Simulation summary

SCAN gives ordered SrS0.25Se0.75 in P4/mmm, tetragonal (remark: doubtful) an average electron effective mass of 0.40 m_e.
TASK predicts that AuTlI2Br2 in C2/c, monoclinic has an average electron effective mass of 0.54 m_e.
PBEsol gives MgCu2SiS2Se2 in Fmm2, orthorhombic an average electron effective mass of 0.18 m_e.
GFN1-xTB (tight binding) gives B7N4As3 in I-4m2, tetragonal an average electron effective mass of 0.84 m_e.